First-principles data

Task: estimate the ωB97M-V//r2SCAN+rVV10 result for the reaction Zn(PEt3)* + PEt3(g) → Zn(PEt3)2* at a top Zn atom (originally bonded to 4 F and 1 O) on fluorinated wurtzite ZnO(10-10), with 11.9 F per nm² (1.34 nm² cell) (remark: not checked against measurements; a state may be metastable; crowded by its periodic images; the surface is metastable, as it has a lower form).
Answer: reaction energy of the ligand's uptake -1.64 eV

Task: estimate the ωB97M-V/SMD//B3LYP-D4 with 12 explicit outer waters result for the aqueous species Ge(HO$_{2}$)(OH)$_{5}$²⁻ (octahedral, singlet, ligand bound by 1 O, protonated at O; ligand, in any protonation state: peroxide).
Answer: total intrinsic atomic orbital charge on the outer waters -0.71 e

Task: estimate the transition-state theory on optB88-vdW//r2SCAN+rVV10 result for the reaction C11H19O2* + H2O → Hthd + OH* at a full inhibitor layer of 2,2,6,6-tetramethyl-3,5-heptanedione (enol) (bound by Hthd → C11H19O2* + ½ H2; 1.3 per nm²) on bare Cu(111) slab (1.48 nm² cell, gas at 10 Pa) (remark: r2SCAN+rVV10 missed its lab check on layers' densities and losses; includes a rearrangement of the surface).
Answer: Arrhenius activation energy of the reaction from the adsorbed state (250 °C) 0.30 eV and log10 of the rate constant of the reaction from the adsorbed state in s⁻¹ (250 °C) 9.4

Q: What does optB88-vdW//r2SCAN+rVV10 give for the reaction Ru(acac)2(CO)2 → Ru(acac)(CO)2* + acac* (with further changes of bonds; Ru(acac)2(CO)2 = bis(acetylacetonato)dicarbonylruthenium) on bare C54 TiSi$_{2}$(001) surface (1.57 nm² cell) (remark: r2SCAN+rVV10 missed its lab check on barriers; a higher saddle may lie on the way; crowded by its periodic images; its electronic state is in doubt; other bonds change too; the slab has a lower form)?
A: The transition-state energy (relative to the separated reactants) is -3.27 eV.

Task: estimate the ωB97M-V/SMD//B3LYP-D4 result for the first intermediate in the aqueous oxidation of the Ga-As bond of GaCl2(H2O)-AsH2 (a cluster model of GaAs) by Br2 (3 further explicit waters, etchant at 1 mol/L, multistep oxidation; at this point: with the bond whole and no new group other than water on the metal after the oxidant has split).
Answer: Ga-As Wiberg bond order (bond to the leaving group) 0.66, intrinsic atomic orbital charge on the central Ga 0.89 e and intrinsic atomic orbital charge on the leaving As 0.56 e

Q: What does PBEsol give for GaN (wurtzite), Ca content 25% and Ge content 25% of cation sites (stress-free, one quasi-random Ga24Ca12Ge12N48 cell, single domain) (remark: not checked against measurements)?
A: The elastic constant C11 is 223 GPa, the elastic constant C12 is 110 GPa, the elastic constant C13 is 98 GPa, the elastic constant C33 is 227 GPa and the elastic constant C44 is 64 GPa.

Q: What does HSE06 (relaxed in HSE06) give for F_O in a-InGaZnO$_{4}$ (cooling rate 3 K/ps) (at an O site originally bonded to Zn at 2.02 Å, In at 2.07 Å, Zn at 2.10 Å, In at 2.12 Å) (remark: a learned potential made the glass; not checked against measurements; one site in one model)?
A: The reaction energy of filling the O vacancy (negative if favourable) (from ½F2, charge 0 when empty and +1 when filled, Fermi level at the conduction band minimum) is -3.97 eV.

Q: What does ωB97M-V//ωB97X-D3(BJ) give for the gas-phase reaction MoOCl4 + cyclo[OSiH2OSiH2OSiH2] → MoO(OSiH2OSiH2OSiH2Cl)Cl3 (second reactant: a molecular model of a siloxane ring of three Si; surface modeled: silica) (remark: not checked against measurements; the new group bends back onto the metal, which a surface may not allow)?
A: The reaction enthalpy at 298 K is -49.7 kJ/mol, the Gibbs energy of reaction at 100 °C and 1 bar is 12.3 kJ/mol, the Gibbs energy of reaction at 200 °C and 1 bar is 29.0 kJ/mol, the Gibbs energy of reaction at 300 °C and 1 bar is 45.6 kJ/mol and the Gibbs energy of reaction at 400 °C and 1 bar is 61.9 kJ/mol.

Task: estimate the RPBE//rev-vdW-DF2 result for SiClCH3* → CH3* + SiCl* on Ir(111) (remark: not checked against measurements).
Answer: reaction energy (each species adsorbed separately) -0.04 eV

Task: estimate the r2SCAN+rVV10//PBE0-D3(BJ) result for the gas-phase reaction Al(N(CH3)2)2(hfac) → AlH(N(CH3)2)(hfac) + CH3NCH2 (hfac: hexafluoroacetylacetonate) (remark: the same calculation in ωB97M-V missed its lab check on main-group barriers).
Answer: activation enthalpy at 298 K (one step) 208.6 kJ/mol

Task: estimate the r2SCAN+rVV10//rev-vdW-DF2 result for the NO adlayer on the Si-terminated ZrSi$_{2}$(021) surface (c < a < b) (0.92 nm² cell) (remark: not checked against measurements; the surface itself rearranges; at best metastable in rev-vdW-DF2).
Answer: mean adsorption energy per adsorbate (negative if bound) (2.2 per nm²) -2.79 eV, mean adsorption energy per adsorbate (negative if bound) (7.6 per nm²) -2.57 eV and mean adsorption energy per adsorbate (negative if bound) (10.9 per nm²) -2.36 eV

Q: What does r2SCAN on r2SCAN+rVV10 geometries give for a surface Si atom (bonded to 3 O, and to I of the adsorbate; 1.6 Å below the adsorbate-free surface's top heavy atom) beside reacted HfI4 (inserted into a surface Si-O bond) on dried amorphous SiO$_{2}$ substrate with exposed, strained silicon sites and 1.4 × 10¹⁴ free OH groups per cm² (coverage 0.69 per nm²) (remark: one small patch, and a learned potential made the glass; the surface is metastable, as it has a lower form; other products may be lower)?
A: The Bader charge of Si (ground state) is 3.03 e and the Bader charge of Si (with the core hole, counting its charge) is 2.74 e.

Q: What does r²SCAN give for an O atom (bonded to 1 In, 2 Ga and 1 Zn; 2.63 Å from the defect) at an O vacancy holding one H (charge +1; as H on metal; the missing O was bonded to 3 In and 1 Zn; nearest metals Zn at 1.8 Å, In at 2.2 Å, In at 2.3 Å, In at 2.5 Å and In at 3.6 Å) in a-In–Ga–Zn–O with cation ratio In:Ga:Zn = 5:1:3 (remark: such values missed their lab check; a learned potential made the glass)?
A: The quadrupole coupling C_Q of ¹⁷O is 2.75 MHz and the field-gradient asymmetry η is 0.50.

Q: What does r2SCAN+rVV10 give for Si(nPr)(OMe)3 adsorbed on amorphous Si3N4 with 4.3 NH2 and 4.3 NH per nm² (coverage 0.43 per nm², intact) (remark: one small patch, and a learned potential made the glass; the surface is metastable, as it has a lower form)?
A: The net Bader charge on the adsorbate is -0.01 e and the vacuum level shift on adsorption is -0.07 eV.

Q: What does scalar-relativistic r2SCAN give for a pair of neutral N and Sc atoms in vacuum (lowest electronic state found, spin-unrestricted) (remark: the basis may hold a barely bound electron too tightly)?
A: The expectation value of S² (0.5 Å apart) is 1.00.

Q: What does scalar-relativistic r2SCAN give for a pair of neutral Cl and La atoms in vacuum (lowest electronic state found, relative to the separate atoms) (remark: not checked against measurements; r2SCAN's free La atom has a configuration that isn't the lowest in CCSD(T))?
A: The interaction energy (1.6 Å apart) is 12.59 eV, the interaction energy (1.8 Å apart) is 2.731 eV, the interaction energy (2 Å apart) is -2.112 eV and the interaction energy (2.2 Å apart) is -4.359 eV.

Q: What does ωB97M-V//r2SCAN+rVV10 give for the reaction [C4H12NSi]* + Mo(CO)6 → [C4H12NSi]Mo(CO)5* + CO at a full inhibitor layer of bis(dimethylamino)dimethylsilane (bound by SiMe2(NMe2)2 + H* → SiC4H12N* + C2H7N; 1.8 per nm²) on a-Al$_{2}$O$_{3}$ with an OH site density of 7.2 sites/nm² (1.11 nm² cell) (remark: not checked against measurements; an unconfirmed saddle; one patch of a glass that a learned potential made; the slab has a lower form)?
A: The transition-state energy (relative to the separated reactants) is 1.34 eV and the activation barrier (from the adsorbed state) is 1.92 eV.

Task: estimate the r2SCAN-D4//ωB97X-D3(BJ) result for the reaction SiF$_{3}$(NH$_{3}$)(g) + e⁻ → SiF$_{3}$⁺(g) + NH$_{3}$(g) + 2e⁻ (remark: not checked against measurements).
Answer: thermochemical threshold energy at 0 K 9.75 eV

Q: What does PBEsol on rescaled r2SCAN geometries give for the B–vacancy complex in Al (space group Fm-3m, #225) (vacancies in equilibrium, under 1 bar each of B2H6 and H2, if no compound forms) (remark: not checked against measurements)?
A: The log10 of the solubility in B atoms per host atom (100 °C) is -20.9, the log10 of the solubility in B atoms per host atom (400 °C) is -8.9 and the log10 of the solubility in B atoms per host atom (800 °C) is -3.2.

Task: estimate the r2SCAN + T-matrix and Boltzmann transport result for Se on As's site in zinc-blende GaAs (space group F-43m) (charge +1, no free-carrier scattering, 1e20 defects/cm³) (remark: this method missed its lab check on dopants that give free carriers; the defect's scattering is probably a little low).
Answer: mean phonon-defect scattering rate (0.5 THz) 0.0025 ns⁻¹, mean phonon-defect scattering rate (1 THz) 0.054 ns⁻¹, mean phonon-defect scattering rate (1.5 THz) 0.64 ns⁻¹, mean phonon-defect scattering rate (2 THz) 4.8 ns⁻¹, mean phonon-defect scattering rate (3 THz) 5.6 ns⁻¹ and mean phonon-defect scattering rate (4 THz) 4.7 ns⁻¹

Task: estimate the HSE06 result for polar orthorhombic (Pca21) Hf0.5Zr0.5O2 with Sc on 6.25% of the cation sites and Ta on 6.25% of the cation sites (stress-free, one quasi-random Hf14Zr14Sc2Ta2O64 cell, single domain, axis 1 the long one and 3 along the polarization as counted from fluorite) (remark: not checked against measurements).
Answer: piezoelectric constant d33 -1.6 pm/V, piezoelectric constant d31 -4.9 pm/V, piezoelectric constant d32 -1.8 pm/V, piezoelectric constant d15 -4.3 pm/V, piezoelectric constant d24 6.2 pm/V and piezoelectric constant d33,f of a clamped film (along c) -3.40 pm/V

Q: What does ωB97M-V/C-PCM//B3LYP-D4 give for Si–O bond breaking mediated by two HF in the SiO$_{2}$ model compound Si(OSiH$_{3}$)$_{3}$-OH in water (3 further explicit waters, etchant at 1 mol/L, its parts already together, associative path) (remark: this method missed its lab check)?
A: The Gibbs energy of the product complex relative to the separated reactants (25 °C) is 16.0 kJ/mol.

Q: What does transition-state theory on r2SCAN+rVV10 give for the reaction Ge-H* + SiHCl3 → Ge-Cl* + SiH2Cl2 on Si$_{0.5}$Ge$_{0.5}$(100)-2×1 surface with one hydrogen atom bonded to each end of every dimer (1.22 nm² cell, gas at 10 Pa) (remark: this method missed its lab check on sticking probabilities; one random arrangement of the alloy)?
A: The Arrhenius activation energy of the reaction from the adsorbed state (250 °C) is 1.41 eV, the log10 of the prefactor of the reaction from the adsorbed state in s⁻¹ (250 °C) is 12.3, the log10 of the rate constant of the reaction from the adsorbed state in s⁻¹ (250 °C) is -1.3, the log10 of the reverse rate constant in s⁻¹ (250 °C) is 0.8 and the log10 of the reaction probability per collision (250 °C) is -15.2.

Task: estimate the r2SCAN with HSE06 band edges result for Si in an interstitial position ($\mathrm{Si_{i}}$) in B-Nb$_{2}$O$_{5}$ (space group C2/c, #15) (remark: a lower state may be missing; a further charge may be stable).
Answer: highest stable charge 4 e and lowest stable charge 2 e